Simulation summary

| Crystal | Space group | Case | Functional | Remark | Work function [eV] |
|---|---|---|---|---|---|
| LaZrAs | P4/nmm | (100) surface, 10.4 Å film | GGA-PBEsol | - | 3.22 |
| NiVSi | Pnma | (010) surface plane, thickness t = 5.3 Å | BEEF-vdW | doubtful | 4.79 |